Computed values

NbPd14Ag (P4/mmm), neutral Pd vacancy (site 3 of 5), 32-atom cell, from the pure elements
functional: r2SCAN meta-GGA
formation energy E_f: 1.50 eV

In₉Ga₂Sn (Pmmm), neutral gallium vacancy, vs. pure elements, 24 atoms/cell
functional: PET-MAD-S 1.6 (machine-learned potential)
remark: doubtful: it relaxed to a cell whose proportions differ from the given one's by over 8%
formation energy E_f: -0.10 eV

NaGdS2 (R-3m), neutral Na interstitial, 28-atom cell, from the pure elements
functional: GGA-PBEsol
formation energy E_f: 1.14 eV

V₃Ir₄Al₈ (Pm3̄m), neutral aluminum self-interstitial, vs. pure elements, 30 atoms/cell
functional: DFT-LDA
remark: doubtful: it includes the strain energy of another functional's geometry
formation energy E_f: 0.51 eV

Fe3C (P6322), neutral Fe vacancy, 24-atom cell, C-rich
functional: HSE06 hybrid DFT
remark: doubtful: it includes the strain energy of another functional's geometry
formation energy E_f: 1.71 eV

HfPd₁₄Ag (P4/mmm), neutral palladium vacancy (site 3 of 5), vs. pure elements, 32 atoms/cell
functional: HSE06 hybrid DFT
remark: doubtful: it includes the strain energy of another functional's geometry
formation energy E_f: 1.50 eV

Sn₃Ge₄C (P3m1), neutral tin vacancy (site 1 of 3), vs. pure elements, 32 atoms/cell
functional: GGA-PBEsol
formation energy E_f: 0.97 eV

K₂NaSbCl₆ (R3), neutral chlorine self-interstitial, vs. pure elements, 30 atoms/cell
functional: r2SCAN meta-GGA
formation energy E_f: 0.38 eV